Simulation summary

hydroxylated anatase TiO<sub>2</sub>(001) surface (4.7 terminal OH/nm²), O atom (in C4H8O; bonded to C, and to Ti of the surface; accepting an H bond from O) of reacted butanal (turned into C4H9O2 (with OH from the slab, on Ti)), adsorbate coverage of 0.78 per nm²
functional: r²SCAN+rVV10
remark: the real surface's full reconstruction is left out; other products may be lower
d_O-C: 1.42 Å
O–Ti bond length to the surface: 1.83 Å
H···A distance as acceptor A in O–H···A: 1.65 Å
z − z(top heavy atom of the adsorbate-free surface): 0.0 Å